wurtzite AlN (space group P63mc), Sr on Al's site, charge 0, spin 1/2, about Cs symmetry, nucleus: Al with 4 N at 1.85 to 1.90 Å, 1.9 Å from the atom with the most spin, mean of 2 alike; PBEsol on HSE06 geometries (remark: the isotropic part lacks core polarization); isotropic ²⁷Al hyperfine coupling a: -17.1 MHz; axial ²⁷Al hyperfine coupling b (A∥ = a + 2b): 0.42 MHz
corundum (Al2O3), N_O–Hf_Al pair, charge +1, spin 1/2, about C1 symmetry, nucleus: Al with 5 O at 1.81 to 2.04 Å and 1 N at 1.93 Å, 1.93 Å from the atom with the most spin; r²SCAN on HSE06 geometries (remark: the isotropic part lacks core polarization); isotropic ²⁷Al hyperfine coupling a: -24.3 MHz; axial ²⁷Al hyperfine coupling b (A∥ = a + 2b): 1.09 MHz